DFT results

At the hybrid DFT (HSE06) level, TlSmSe2 (R-3m) shows an intrinsic Seebeck coefficient along the a axis at 900 K of -5 uV/K.